[r2SCAN with spin–orbit coupling] C13H18N4O3S (#2): energy separation of the spin-split valence bands = 0.00 meV, spin-splitting parameter α of the valence band = 0.00 eV Å, conduction-electron spin splitting = 0.00 meV, SOC-induced spin-splitting parameter α (conduction band) = 0.00 eV Å